Ga3Co2Tm (Cmcm, No. 63) / DFT-r2SCAN / width of the hyperbolic energy window: 0.00 eV / chroma: 4 / lightness L*: 74 / CIELAB a*: 1 / b*: 4 / minimum principal-axis plasma energy ħω_p,min: 2.78 eV
monoclinic Eu2SiO4 / r²SCAN, with HSE06's ε∞ / total (electronic + ionic) dielectric constant: 13.2
Be4Pt5Na (P4/mmm, No. 123) / DFT-r2SCAN / net spin moment: 0.00 μ_B/atom
SrTe3O8 (P42/m, No. 84) / DD-r²SCANH with spin-orbit coupling / lowest direct band-to-band transition energy minus band gap in DD-r2SCANH: 0.05 eV